Simulation summary

FO₄PW(110) surface (C2/c, No. 15), half a plane of W termination above F by r2SCAN+U → offset of the empty surface band minimum below the bulk CBM 0.24 eV, isotropic surface stress f (tensile positive) 0.2 N/m
BrIS₂Tb₂ (Pmm2, No. 25) by hybrid DFT (HSE06) (remark: 4f levels left out) → calculated band gap of the monolayer 3.73 eV
GeO₅Pb₃ (P2₁, No. 4), fluorine substituting for oxygen (F_O), crystallographic site 2a located at 0.12, 0.69, 0.89 by r2SCAN with HSE06 band edges → spectral width of the emission at T = 300 K (h⁺ capture, initial q = -1) 0.48 eV
Ca₃MnNiO₆(02-21) surface (R-3c, No. 167), O termination above CaNiO (out of CaNiO₂) and O, from the bulk band edges by hybrid DFT (HSE06) → ionization potential (IP) 6.2 eV
B₂CS (I-42d, No. 122), carbon self-interstitial (Cᵢ) by hybrid DFT (HSE06) (remark: further charges may be stable) → charge-state transition level (+/0) referenced to the VBM 0.91 eV, charge-state transition level (+/0) under the CBM 1.31 eV
Bi₂FePdZr₂(110) surface (I-42d, No. 122), Bi2FePdZr2 termination above Bi2FePdZr2, from the bulk band edges by DFT (r2SCAN) → CBM depth below vacuum 3.2 eV
B₂Cu₂O₆Sr(001) surface (I-42m, No. 121), half a plane of Sr termination above CuO by DFT (r2SCAN) → offset of the empty surface band minimum below the bulk CBM 0.14 eV, isotropic surface stress f (tensile positive) -0.9 N/m
monoclinic HfO₂ (P2₁/c, No. 14), yttrium–nitrogen defect pair (Y_Hf–N_O) by PBE0 (remark: the host may rearrange around N_O–Y_Hf(+1)) → charge-state transition level (+/2−) referenced to the VBM 2.43 eV
MgS₃Sr₂ (Pnma, No. 62), Mgᵢ diffusion, ion charge: 2, path: the easiest by HSE06 on a learned potential's paths → barrier height for migration 0.61 eV
CdZn4Se4S (Imm2) by r2SCAN with HSE06 band edges → p-type doping limit above the VBM -0.31 eV, n-type doping limit below the CBM -0.27 eV
hexagonal Y2O2S (P-3m1), self-trapped hole by DFT (r2SCAN) (remark: no self-trapped carrier was found) → E_trap 0.00 eV
(VₓAl₁₋ₓ)₂O₃ (x = 0.625) (C2/c, No. 15), random substitutional alloy by r2SCAN+U → heat of formation -2.8 eV per atom
H₈O₈PtSr₂(100) surface (P2₁/c, No. 14), H termination above O, H and O by DFT (r2SCAN) → calculated Eg,surf 3.09 eV
ErNaS₂ (R-3m, No. 166), sodium self-interstitial (Naᵢ), optimal growth conditions for forming the defect by r2SCAN with HSE06 band edges → formation energy (charge +1, Fermi level at VBM) -1.52 eV, formation energy (charge 0, Fermi level at VBM) 1.68 eV
wurtzite AlN, germanium–beryllium defect pair (Ge_Al–Be_Al) by hybrid DFT (HSE06) → charge-state transition level (+/0) referenced to the VBM 0.46 eV, charge-state transition level (+/0) under the CBM 5.14 eV, charge-state transition level (0/2−) referenced to the VBM 5.19 eV, charge-state transition level (0/2−) under the CBM 0.40 eV
Si3C (P-4m2), Si migration by the vacancy mechanism, path: the easiest by r2SCAN on a learned potential's paths → barrier height for migration 1.75 eV
CuC₂NH₂Br(1-10) surface (P-1, No. 2), H termination above H by r2SCAN+rVV10 → specific surface energy 0.2 J m-2
CdSiAsP (Cc), Si vacancy by r2SCAN with HSE06 band edges → charge-state transition level (2−/3−) referenced to the VBM 1.41 eV, charge-state transition level (2−/3−) under the CBM 0.41 eV, charge-state transition level (3−/4−) referenced to the VBM 1.46 eV, charge-state transition level (3−/4−) under the CBM 0.36 eV
monoclinic Ba₂BiO₆Sb(20-1) surface, half a plane of Bi termination above BaO₂ by DFT (r2SCAN) → offset of the empty surface band minimum below the bulk CBM 0.17 eV, isotropic surface stress f (tensile positive) 1.3 N/m
C₂H₄LiO₅P(001) surface (P2₁/c, No. 14), H termination above H (out of HO), O (out of HO), H, C, half a plane of O, P, half a plane of O, C, H (out of HO), O (out of HO), LiO and H by r2SCAN+rVV10 → specific surface energy 0.5 J m-2
Ag₄InP₁₀(10-14) surface (R3m, No. 160), 3 P termination above In by DFT (r2SCAN) → work function 5.3 eV
BiCuSe₂(102) surface (Pnma, No. 62), Se termination above 2 Cu by r2SCAN+rVV10 → shift of the outer Se atoms toward the vacuum, relative to the slab midplane 0.13 Å
Na₂PtSe₂ (Cmc2₁, No. 36), dysprosium substituting for sodium (Dy_Na), Wyck. 4a, frac. coords. 0 0.06 0, most defect-favoring growth limit by r2SCAN with HSE06 band edges (remark: further charges may be stable) → E_form (EF at midgap) 1.94 eV
KMgO₉P₃ (P-6c2, No. 188), lithium substituting for magnesium (Li_Mg), optimal growth conditions for forming the defect by r2SCAN with HSE06 band edges (remark: further charges may be stable) → E_form (EF at midgap) -0.30 eV